According to r²SCAN ΔSCF on r²SCAN+rVV10 geometries, an O atom (bonded to C) of intact adsorbed CO on bare AlN(10-10) surface (coverage = 1.08/nm2) (remark: not checked against measurements; less sure, as electrons probably drifted into a level that the hole pulls down) has a chemical shift ΔEb of the oxygen 1s binding energy relative to oxygen bonded to carbon in CO vapour of -3.31 eV and an O 1s final-state shift (screening part only) vs. C-bonded O in CO(g) of -3.75 eV.
According to rev-vdW-DF2 on r²SCAN+rVV10 geometries, the reaction B-O + HF → B-F + H-O of one molecule with one B-O bond in BPSG (Si28B6P4O75 model, Si:B:P = 14:3:2) (for the bond with the lowest-energy transition state found) (remark: barely checked against measurements; the glass is a bond-switching model; probably about 0.2 eV too low, to judge by coupled cluster on molecules; the molecule may have easier ways to react; the attacked bond doesn't fully break) has a barrier height from the molecule's lowest-energy configuration adjacent to the bond of 0.95 eV.
According to scalar-relativistic ωB97M-V, the isolated neutral Sb–I diatomic system (head-on impact, CM-frame energies, lowest electronic state obtained) (remark: not checked against measurements) has a closest-approach distance at 1 eV of 2.135 Å, a closest-approach distance at 3 eV of 2.040 Å, a closest-approach distance at 10 eV of 1.848 Å, a closest-approach distance at 30 eV of 1.598 Å, a closest-approach distance at 100 eV of 1.282 Å and a closest-approach distance at 300 eV of 1.013 Å.
According to HSE06, O migration by the interstitial mechanism in zinc-blende InP in F-43m (path: the lowest for long-range travel, charge 0) (remark: the same calculation in r2SCAN missed its lab check) has a migration volume ΔVm = ∂Em/∂P of -3.8 Å³, a dE_m/dε for in-plane biaxial strain, (001) plane (ε > 0 in tension, min. over orientations) of -9 meV/%, a dE_m/dε for in-plane biaxial strain, (001) plane (ε > 0 in tension, max. over orientations) of 64 meV/%, a lower limit over orientations of the slope of hopping barrier versus tensile strain, uniaxial loading along [110] of -5 meV/% and an upper limit over orientations of the slope of hopping barrier versus tensile strain, uniaxial loading along [110] of 35 meV/%.
At the r²SCAN level, a free-standing (100) slab, 3.06 nm thick, of Al3Sc in Pm-3m (15 atomic layers, Al-terminated on both sides, T = 300 K, transport along [010]) (remark: not checked against measurements) shows a ballistic conductance per unit width at E − EF = -0.2 eV of 21.1 G₀/nm, a ballistic conductance per unit width at E − EF = -0.1 eV of 20.5 G₀/nm, a ballistic conductance per unit width at E − EF = +0.1 eV of 20.0 G₀/nm and a ballistic conductance per unit width at E − EF = +0.2 eV of 19.0 G₀/nm.
According to transition-state theory on r²SCAN+rVV10 (no better than guessing on published processes), the initial uptake of bis(ethylcyclopentadienyl)ruthenium after the inhibitor butylphosphonic acid (100 Pa; a full layer wherever it stays) on bare TiN(100) versus methylated amorphous SiO2 (a model of SiOCH), with 2.8 Si-CH3 and 1.4 OH per nm² (at 10 Pa precursor) (remark: this method missed its lab check on sticking probabilities; first steps on ideal surfaces, not a film's selectivity; one patch of a glass that a learned potential made; the slab may have a lower form; this approach missed its lab check on selectivity; uptake on TiN(100) may be too low) has a log₁₀ of the uptake-rate ratio of TiN(100) to SiOCH at 150 °C of -90.2, a log₁₀ of the uptake-rate ratio of TiN(100) to SiOCH at 250 °C of -72.9 and a log₁₀ of the uptake-rate ratio of TiN(100) to SiOCH at 350 °C of -61.2.
At the r²SCAN+rVV10//rev-vdW-DF2 level, the surface reaction TiBr4(ads) + H(ads) → TiBr3(ads) + HBr(ads) on Si-terminated C49 TiSi2(021) (a < c < b setting) (remark: this method puts whole depositions too far uphill; the surface itself rearranges) shows a ΔE_rxn (species adsorbed separately) of 0.21 eV.
At the r²SCAN level, S occupying Si sites at the coincidence-lattice interface of tetragonal MoSi2(110) against Ti-terminated TiN(111) (most favorable segregation site, 1 solute per 0.71 nm², supercell with 4:9 surface cells, rotation angle 0.1°, in-plane strains in TiN of 0.9% and 0.6%) (remark: an idealized interface, with no sites tried inside the TiN) shows a minimum S-Ti distance from the solute of 2.36 Å, a minimum S-Mo distance from the solute of 2.46 Å, a minimum S-Si distance from the solute of 2.61 Å, a Bader charge of solute S of -1.06 e, a magnetic moment of the S solute (Hirshfeld) of 0.00 μB and a V_Vor(S solute) of 13.3 Å³.
According to RPBE//r²SCAN+rVV10, the reaction O-H* + O-Hf(NEtMe)3* → (O)2Hf(NEtMe)2* + HNEtMe (later ligand exchange; following O-H* + Hf(NEtMe)4 → O-Hf(NEtMe)3* + HNEtMe; the grafted Hf is bonded to two O and one OH of the surface) on a-HfO2 with 6.7 OH/nm² (in-plane supercell area 1.19 nm²) (remark: r2SCAN+rVV10 missed its lab check on barriers; one patch of a glass that a learned potential made) has a ΔE‡ (from the start of the path) of -0.04 eV and a reverse barrier height with respect to the products in their adsorbed state of 0.44 eV.
At the r²SCAN+rVV10//rev-vdW-DF2 level, RhCl3 on Rh(211) (remark: the same calculation in rev-vdW-DF2 missed its lab check; some starts fell apart, so it may be short-lived; the slab's lower magnetic state isn't used) shows an energy of adsorption (negative = exothermic) of -6.70 eV and an E_f [reference phases: Rh(s), HCl(g), H2(g)] of -4.10 eV.
According to r²SCAN, amorphous In-Zn oxide (In:Zn = 1:5) (remark: a learned potential made the glass) has a share of linked metal-oxygen polyhedra that share a corner of 85 %, a share of linked metal-oxygen polyhedra that share an edge of 15 % and a share of linked metal-oxygen polyhedra that share a face of 0 %.
At the ωB97X-D3(BJ) level, gaseous BF2(OH2)⁻ (singlet, in loosely held pieces, anion of: aquadifluoroboron) shows a zero point energy (ZPE) of 0.794 eV, a lowest harmonic vibrational wavenumber of 54 1/cm and a highest harmonic vibrational frequency of 3882 1/cm.
At the ωB97M-V//ωB97X-D3(BJ) level, the gas-phase dissociative ionization e⁻ + AuCl(C2H4) → AuCl⁺ + C2H4 + 2 e⁻ (remark: not checked against measurements) shows a thermochemical threshold at 0 K of 12.28 eV.
According to r²SCAN+rVV10//rev-vdW-DF2, the reaction cyclo[C(CH(CH3)2)CH2CH2CH(CH3)CHCH]* → cyclo[C(CH(CH3)2)CH2CH2C(CH3)CHCH]* + H* on Ru(10-15) (remark: not checked against measurements) has a ΔE_rxn (species adsorbed separately) of -0.59 eV.
At the HSE06 on r²SCAN geometries level, an O atom (bonded to 1 Ga and 2 Zn; 3.27 Å from the defect) at an O vacancy holding one H (charge +1; as H on metal; the missing O was bonded to 3 Ga; nearest metals Ga at 1.8 Å, Ga at 2.0 Å, Ga at 2.3 Å, Ga at 3.3 Å and Zn at 3.4 Å) in gallium zinc oxide (amorphous, 2 Ga per 1 Zn) (remark: such values missed their lab check; a learned potential made the glass) shows a ¹⁷O quadrupole coupling C_Q (eQV_zz/h) of -4.09 MHz.
At the HSE06 (relaxed in HSE06) level, vacant O site in amorphous Ga2O3 (N = 180 atoms, sample 4) (remark: a learned potential made the glass; not checked against measurements; corrected for the glass's own relaxation; a lower path may be missing) shows a long-range diffusion barrier relative to the most stable site, q = +2 of 1.62 eV.